bare Ag(111), ordered monolayer of the phosphonic acid C6H2F5O3P (R-PO(OH)2 → RPO3H* + ½ H2, R = pentafluorophenyl), 3.47 molecules per nm², 2 per cell by rev-vdW-DF2 -> mean number of bonds to the surface 3.5 per molecule, mean bond length from the molecule's O to the surface's Ag 2.44 Å